Simulation summary

With rev-vdW-DF2, we obtain for an As substitutional on Ge (As_Ge) in A15 Nb3Ge (1 of 8 replaced) (remark: doubtful: it includes the strain energy of another functional's geometry) a substitution energy E_sub of -0.43 eV.

With GGA-PBEsol, we obtain for Zr substituting for Hf in HfNb2CN2 (P-3m1) (1 in 4) a substitution energy E_sub of 0.01 eV.